formula & space group & case & observed & method & result \\
\hline
Mn₃Fe₃Ge₂ & Amm2, No. 38 & - & - & LDA & density of electronic states g(E) within roughly 0.4 eV on either side of the Fermi level 1.141 states/eV per atom; spin polarization around the Fermi energy 3.58 %; largest single-site spin moment (m_max) 1.747 Bohr magnetons \\
Sr₂F₃Cl & R3m, No. 160 & - & - & PBEsol+D3(BJ) & Hill-averaged shear modulus G_H 19.70 GPa; Young's modulus (Voigt–Reuss–Hill average) 52.19 GPa; second-order elastic constant C11 88.04 GPa; second-order elastic constant C12 35.36 GPa; second-order elastic constant C13 31.31 GPa \\
monoclinic InSe & C2/m & - & InSe (phase not stated): formation enthalpy -118 kJ/mol (powder, 298.15 K, uncertainty 13 kJ/mol, auxiliary data not documented, oxygen combustion calorimetry) & PBE+D3(BJ) & ΔH_f -0.48 eV/atom \\
CdZnSeTe(112̄0) surface & R3m, No. 160 & 8.6 Å film & - & HSE06@PBE & CBM depth below vacuum 3.74 eV \\